formula; space group; system; method; remark; isotropic ¹⁷⁷Hf hyperfine coupling a [MHz]; axial ¹⁷⁷Hf hyperfine coupling b (A∥ = a + 2b) [MHz]
monoclinic hafnium oxide; No. 14; titanium-fluorine pair (TiHf–FO), charge 0, spin 1/2, on the O site with 3 Hf at a mean 2.08 Å, about C1 symmetry, nucleus: Hf with 7 O at 2.04 to 2.25 Å, 3.32 Å from the atom with the most spin; HSE06; "hardly checked against measurements for such a metal; the isotropic part lacks core polarization"; 5.87; 0.25